DFT (PBE) gives UAu<sub>2</sub>Zn<sub>2</sub> [I4/mmm] a volumetric mass density of 12.57 g/cm³, an energy relative to the most stable decomposition products of 62 meV atom⁻¹, a cohesive energy of 3.07 eV per atom and a total DOS at the Fermi energy of 1.16 per eV per atom. r²SCAN+rVV10 predicts that Fr<sub>2</sub>GeF<sub>6</sub> [Fm-3m] has a volumetric mass density of 5.66 g/cm³. r2SCAN meta-GGA predicts that BaCaTa2O6 [P4/mmm] has a volumetric mass density of 7.99 g/cm³, an energy relative to the most stable decomposition products of 122 meV atom⁻¹, a cohesive energy of 6.78 eV per atom and a total DOS at the Fermi energy of 0.23 per eV per atom. r²SCAN+rVV10 gives Lu<sub>2</sub>S<sub>3</sub> [R-3c] a volumetric mass density of 6.33 g/cm³, an energy relative to the most stable decomposition products of 14 meV atom⁻¹ and a cohesive energy of 6.00 eV per atom. In the lab, it shows a density of 6.26 g/cm³ (corundum).